Simulation summary

hafnium(IV) oxide (Pca2_1), Si interstitial migration, path: the lowest for long-range travel along one line, charge 0
functional: DFT-PBEsol
remark: not checked against measurements
migration barrier Em: 1.54 eV

gas-phase reaction Pb(OEt)2 → PbH(OEt) + MeCHO
functional: ωB97M-V//PBE0-D3(BJ)
remark: not checked against measurements
ΔH(298 K) of reaction: 120.8 kJ mol⁻¹
reaction free energy at 298 K and 1 bar: 69 kJ mol⁻¹
reaction free energy at 500 K and 1 bar: 31 kJ mol⁻¹
reaction free energy at 700 K and 1 bar: -7 kJ mol⁻¹

cobalt monoaluminide (Pm-3m), free-standing 1.4 nm thick (110) film, 7-monolayer film, J ∥ [1-10], 300 K
functional: r2SCAN on rescaled PBEsol geometries
remark: not checked against measurements
width-normalized ballistic conductance at ΔEF = -0.2 eV: 8.21 G₀/nm
width-normalized ballistic conductance at ΔEF = -0.1 eV: 7.84 G₀/nm
width-normalized ballistic conductance at ΔEF = +0.1 eV: 6.27 G₀/nm
width-normalized ballistic conductance at ΔEF = +0.2 eV: 7.40 G₀/nm

wurtzite aluminium nitride, Si_i center, in the lowest-energy configuration along its migration path
functional: DFT-HSE06
remark: a rival form or path lies close; not checked against measurements
lowest eigenvalue of the elastic dipole tensor in charge state 0 (positive for lattice expansion): 24.5 eV
intermediate eigenvalue of the elastic dipole tensor in charge state 0 (positive for lattice expansion): 28.1 eV
largest principal value of the elastic dipole tensor in charge state 0 (positive for lattice expansion): 35.4 eV

a single Co adatom at an A step (with a square microfacet) of Al(111)
functional: transition-state theory on r2SCAN+rVV10
remark: this method missed its lab check on barriers; the adatom is metastable, as it's lower once it enters or rearranges the surface; the prefactor is assumed, and may be tenfold off
exchange-mediated step-descent rate per path, 25 °C: 2.9e+09 s⁻¹
exchange-mediated step-descent rate per path, 100 °C: 1.2e+10 s⁻¹
exchange-mediated step-descent rate per path, 250 °C: 6e+10 s⁻¹
exchange-mediated step-descent rate per path, 400 °C: 1.5e+11 s⁻¹

CF4 adsorbate on NH2/NH-terminated β-Si3N4(0001) (6.0 NH2 nm⁻², 6.0 NH nm⁻²), undissociated, 0.67 molecules/nm²
functional: ωB97M-V//r2SCAN+rVV10
remark: not checked against measurements
Ead (negative values indicate attraction to the surface): -0.20 eV

H-covered (0001) surface of GaN, neutral Ge atom on Ga's site, H-covered to 0.75 monolayer, 1.05 nm² periodic surface cell
functional: HSE06-D3(BJ)//r2SCAN+rVV10
remark: r2SCAN+rVV10 missed its lab check; the polar slab has an unscreened field; the reference has a trapped carrier, so it depends on that one's depth
segregation energy from the fifth atomic layer to the top atomic layer (a covered site) (negative if favourable): -1.01 eV
segregation energy from the fifth atomic layer to the top atomic layer (a threefold site) (negative if favourable): -1.09 eV
ΔE_seg from the 5th to the 3rd atomic layer (negative favours segregation): -0.49 eV

gas-phase reaction Si(OMe)4 → SiH(OMe)3 + HCHO
functional: CCSD(T)//PBE0-D3(BJ)
remark: not checked against measurements
ΔH(298 K) of reaction: 205.7 kJ mol⁻¹

[In(C2H3N)(H2O)5]3+ in water, octahedral, singlet, ligand bound by 1 N; ligand, in any protonation state: acetonitrile
functional: ωB97M-V/SMD//B3LYP-D4 with 12 explicit outer waters
total charge on the outer waters from IAO population analysis: 0.82 e

copper (Fm-3m), B step (close-packed, with a triangular microfacet) on the (111) surface, vicinal model: unreconstructed (331), single-height steps, terrace width = 5.1 Å
functional: r2SCAN+rVV10 on rescaled PBEsol geometries
remark: this method missed its lab check
step energy per repeat unit along the edge: 328 meV
step energy per unit length: 129.9 meV/Å

product complex of the gas-phase silylation Rh(C2H4)2Cp + SiH4 → Rh(C2H4)2(SiH3) + CpH, in the singlet electronic state
functional: r2SCAN-D4//ωB97X-D3(BJ)
remark: not checked against measurements
ΔH_298 with respect to the isolated reactants: -1.8 kJ mol⁻¹

isolated K adatom on an unsupported 1T-PtS2 monolayer
functional: rev-vdW-DF2
remark: not checked against measurements
E_f(q = 0), μ_K = μ(bcc K): -1.31 eV

4H-SiC(0001), with one H on each top Si atom, after replacing 9.2 H per nm² by F, 0.98 nm² cell
functional: r2SCAN+rVV10
remark: a rebuilt layer, which a real surface needn't reach; from a provisional projection; on the hexagonally stacked one of this polytype's two terraces
mean ICOHP of the intact Si–C back bonds before modification, for surface Si bonded to 1 F of the added atoms: -7.02 eV
post-modification mean ICOHP of surviving back bonds to C at surface Si bonded to 1 added F: -7.33 eV

bare Mo(110) surface, reaction [O]* + Mo(NMe2)4 → NMe2* + [O]Mo(NMe2)3 (Mo(NMe2)4 = tetrakis(dimethylamido)molybdenum) at a full inhibitor layer of acetic acid (bound by AcOH → C2H3O* + O* + ½ H2; 3.9 per nm²), at a gas pressure of 10 Pa, in a 1.54 nm² simulation cell
functional: transition-state theory on r2SCAN+rVV10
remark: not checked against measurements; from a constrained structure, not a true saddle; the adsorbed precursor is ionized, so this holds only at about one per cell; the true top may be higher; with estimated vibrations
base-10 logarithm of the Arrhenius A factor for reaction from the adsorbed precursor state in s⁻¹ at 250 °C: 9.4
log10 of the first-order rate constant for reaction of the adsorbed species, in s⁻¹, at 250 °C: -6.8

amorphous In2O3, In atom (bonded to 5 O; 2.95 Å from the defect) at an O vacancy (charge +2; the missing O was bonded to 4 In; nearest metals In at 2.2 Å, In at 2.5 Å, In at 2.9 Å, In at 3.0 Å and In at 3.6 Å)
functional: DFT-r2SCAN
remark: such values missed their lab check, which had only other elements; a learned potential made the glass
¹¹⁵In quadrupole coupling C_Q (eQV_zz/h): 295 MHz
electric field gradient asymmetry parameter: 0.46

a-In–Ga–Zn–O with cation ratio In:Ga:Zn = 2:1:1, O atom (bonded to 3 In and 1 Zn; 3.80 Å from the defect) at interstitial H (charge +1; as a hydroxyl; nearest metals Zn at 2.2 Å, Ga at 2.4 Å, Zn at 2.4 Å, In at 2.6 Å and In at 2.8 Å)
functional: HSE06 on r2SCAN geometries
remark: such values missed their lab check; a learned potential made the glass
electric quadrupole coupling constant C_Q of the O-17 nucleus: -4.31 MHz

gaseous SiH(CF3)⁺, doublet, cation of: hydrido(trifluoromethyl)silicon
functional: ωB97X-D3(BJ)
zero point energy (ZPE): 0.558 eV
lowest harmonic vibrational frequency: 80 cm-1
highest harmonic vibrational frequency: 2212 cm-1

an isolated pair of neutral He and Re atoms, lowest electronic state found, relative to the separate atoms
functional: scalar-relativistic ωB97M-V
remark: not checked against measurements
V(r = 0.35 Å): 681.8 eV
V(r = 0.4 Å): 482.5 eV
V(r = 0.45 Å): 348.2 eV
V(r = 0.5 Å): 255.2 eV

amorphous InGaZnO4, O atom (bonded to 1 In, 1 Ga and 1 Zn; 3.65 Å from the defect) at interstitial H (charge -1; as a hydroxyl; nearest metals Ga at 2.5 Å, Ga at 2.7 Å, In at 2.7 Å, Zn at 2.7 Å and Ga at 2.8 Å)
functional: LAK on r2SCAN geometries
remark: such values missed their lab check; a learned potential made the glass; it may ionize in a larger cell; metals trap two of the electrons, and in HSE06 such forms are almost never as stable as charge +1; includes a lasting rearrangement of the glass; the sign means little, as η is near 1
electric quadrupole coupling constant C_Q of the O-17 nucleus: -1.85 MHz

hafnium disilicide (Cmcm), off-center O on Si's site, 4c silicon site, first neighbor another silicon atom 2.58 Å away
functional: PBEsol + defect scattering theory
remark: not checked against measurements
Δρ0,avg/c in the dilute limit: 54.2 μΩ cm per at.%

Si(111), with one F on each top Si atom, etch step (*Si)3Si• + SF6(g) → (*Si)3SiF + SF5(g) (the dangling bond taking F from SF6), 1.15 nm² cell
functional: HSE06-D3(BJ)//r2SCAN+rVV10 with a ωB97M-V cluster correction
remark: not checked against measurements
binding energy of the reactant on the surface before reaction (negative if bound): -0.17 eV
ΔE_rxn (separated reactants → separated products): -1.28 eV
reaction energy to the adsorbed products, referenced to the separated reactants, excluding desorption: -1.44 eV
desorption energy of the product molecule: 0.17 eV

Si0.5Ge0.5(100)-(2×1), with one Cl on each dimer atom, reaction Cl* + Ge2H6 → H* + GeH2(GeH3)Cl, 1.22 nm² cell, gas at 10 Pa
functional: transition-state theory on r2SCAN+rVV10
remark: this method missed its lab check on sticking probabilities; a lower path may exist; a lower, reacted state exists; one random arrangement of the alloy
common logarithm of the net per-site reaction rate in s⁻¹ at 150 °C, competition from other reactions ignored: -14.3
common logarithm of the net per-site reaction rate in s⁻¹ at 250 °C, competition from other reactions ignored: -11.5
common logarithm of the net per-site reaction rate in s⁻¹ at 350 °C, competition from other reactions ignored: -9.6
common logarithm of the net per-site reaction rate in s⁻¹ at 450 °C, competition from other reactions ignored: -8.2

a free-standing (011) film of 8 cation layers cut from monoclinic (P21/c) Hf0.5Zr0.5O2, Hf and Zr in alternate planes, with 4 H2O taken up on each face per 38 Å² cell
functional: r2SCAN on r2SCAN+rVV10 geometries
remark: not checked against measurements
relative energy (references: bulk monoclinic P21/c and free H2O, 0 K): -155.9 meV per cation

gaseous Htfac, name: trifluoroacetylacetone (enol)
functional: ωB97X-D3(BJ)
Hirshfeld partial charge on the oxygen bearing no hydrogen: -0.23 e